Calculated properties

Compound  Symmetry  System  Method  Cell volume per atom [A^3/atom]
GaInP$_{2}$  #156  biaxial ε$_{∥}$ = +1.5%, (0001) plane  MACE-MPA-0 (machine-learned potential)  24.4
AuLa  #194  -  DFT (PBEsol)  29.1
C$_{5}$H$_{8}$Te$_{3}$  #15  -  r2SCAN+D3(BJ)  15.1
AlCdSbSe  #160  -  PBEsol+U  28.4